DFT results

At the DFT (r2SCAN) level, the Pb_{Sb} defect (5-fold site) in La2ZrRh4Sb3 (P-4m2) (on 1 of 9 sublattice sites) shows a density of states within about 0.4 eV of the Fermi level of 0.686 states/eV per atom.
According to hybrid DFT (HSE06), CaPd4Sn2(101) (I4/mcm) (11.6 Å slab) has a work function of 4.1 eV.
At the DFT (r2SCAN) level, the Ga_{Al} defect (site 1 of 2) in Al2B4N5As (Cm) (on 1 of 8 sublattice sites) shows a calculated gap between filled and empty levels of 0.109 eV.
According to DFT (r2SCAN), the Ca_{La} defect (15-fold site) in La4Pd2Sn5 (C2/m) (on 1 of 12 sublattice sites) has a substitution energy of 0.7 eV.
At the DFT (r2SCAN) level, a neutral O vacancy (next to 1 Ge and 2 Hf) in Hf2SnGeO8 (P2/m) (24-atom cell, from the pure elements) shows a formation energy of 5.3 eV.
At the DFT-PBEsol level, S substituting for P (site 6 of 6) in In4Ga3P6As (Imm2) (1 in 12) shows a substitution energy of 0.2 eV.
At the DFT (r2SCAN) level, Zr2MoGe2(100) (P4/mbm) (10.2 Å slab) shows a work function of 4.0 eV.
At the SevenNet-0 (machine-learned potential) level, the F_{i}⁰ defect in In4GaAl2As7 (R3m) (42-atom supercell, referenced to the pure elements) shows a formation energy of -2.1 eV.
At the DFT-PBEsol level, Na9Li6Mg (Pm-3m) (far configuration) shows a density of states within about 0.4 eV of the Fermi level of 0.506 states/eV per atom.
According to MACE-MPA-0 (machine-learned potential), Ge substituting for Al (site 3 of 3) in ScAlN2 (C2/m) (1 in 8) has a substitution energy of 3.1 eV.
According to DFT (r2SCAN), Ta2NbO6 (P42/mnm) has a density of states within about 0.4 eV of the Fermi level of 0.286 states/eV per atom.
According to SOGGA, the (101) surface of MgY8S4 (I4/m) (3.7 Å film) has a work function of 3.1 eV.
At the hybrid DFT (HSE06) level, BaTiAs2O8 (C2/m) shows a calculated widest gap near the Fermi level of 4.353 eV and a calculated gap between filled and empty levels of 4.353 eV.
According to HSE12s, the (100) surface of InAl2NP2 (Imm2) (5.6 Å film) has a calculated band gap of 1.6 eV.
At the HISS level, Sc2PdZn5 (P21/m) shows a density of states within about 0.4 eV of the Fermi level of 0.337 states/eV per atom.
According to PET-MAD-S 1.6 (machine-learned potential), ordered Mg0.4Cd0.6S0.2Se0.8 (R3m) has a bulk modulus of 50 GPa.
According to PBEsol+D3(BJ)-ATM, UCu2P2(11-20) (P-3m1) (3.8 Å slab) has a net magnetic moment of 0.4 μB/atom.
According to HISS, the (10-10) surface of MgSc4PtCu2 (R-3m) (5.4 Å film) (remark: doubtful: it includes the strain energy of another functional's geometry) has a surface energy of 1.4 J/m2.
According to rev-vdW-DF2, WHg2TlF6 (Immm) (remark: doubtful: it includes the strain energy of another functional's geometry) has a formation energy of -1.9 eV/atom.
At the DFT (r2SCAN) level, NiCu5Al6 (Cmmm) shows a volume of 13 Å³/atom.
According to DFT (r2SCAN), Ni5Ge2 (Cccm) has a density of states within about 0.4 eV of the Fermi level of 0.682 states/eV per atom.
At the DFT-PBEsol level, the V_{Nb}⁰ defect (site 2 of 3) in TiNb5Mo6 (Immm) (24-atom simulation cell) shows a density of states within about 0.4 eV of the Fermi level of 0.946 states/eV per atom.
At the PET-OMat-S (machine-learned potential) level, Ti4CrGe3 (I4/mcm) shows a volume of 15 Å³/atom.
At the DFT-PBEsol level, the As_{Se} defect (next to 2 Pb and 4 Sn) in PbSnSe2 (P-1) (on 1 of 12 sublattice sites) shows a substitution energy of 1.0 eV.